Calculated properties

At the r²SCAN on HSE06 geometries level, Se on As's site next to a vacancy of Ga in zinc-blende GaAs (space group F-43m) (charge 0, spin 1, about Cs symmetry, nucleus: As with 4 Ga at 2.45 to 2.48 Å, 4.09 Å from the atom with the most spin, mean of 2 alike) (remark: the ground state is unsure; the isotropic part lacks core polarization; in a test radical the isotropic part was over 25% off the all-electron value) shows an isotropic ⁷⁵As hyperfine coupling a of 15.5 MHz and an axial ⁷⁵As hyperfine coupling b (A∥ = a + 2b) of 8.53 MHz.